[r²SCAN+D4] GaAlS3 [P-3m1], (0001) surface: surface formation energy = 0.11 J/m2
[GGA-PBE] Hg2Pt (110) [#123]: surface formation energy = 0.59 J/m2
[r²SCAN] GeIrPt (001) [#62]: surface formation energy = 1.84 J/m2
[r²SCAN] CoLaSi3 (101) [#107], no spin: surface formation energy = 1.43 J/m2
[r²SCAN] Er2Pt [Fm-3m], (111) surface: surface formation energy = 0.95 J/m2
[r²SCAN] rock-salt LaSe [Fm-3m], (100) surface: surface formation energy = 0.54 J/m2
[GGA-PBE] 1T-LiS2Ti (01-12): surface formation energy = 0.44 J/m2
[r²SCAN+rVV10] BaOsO5 [Cm], (010) surface: surface formation energy = 0.15 J/m2
[r²SCAN] 4H hexagonal Ag (20-21): surface formation energy = 0.98 J/m2; vs observed: Ag (Fm-3m): mean surface energy = 1.14 J/m² (crystal-vapor)
[r²SCAN] Li2AuGa3 [P3m1], (0001) surface: surface formation energy = 0.49 J/m2
[r²SCAN+rVV10] Ca3H2N9Y8 (010) [#12]: surface formation energy = 1.13 J/m2
[r²SCAN+rVV10] O5STi (110) [#15]: surface formation energy = 0.57 J/m2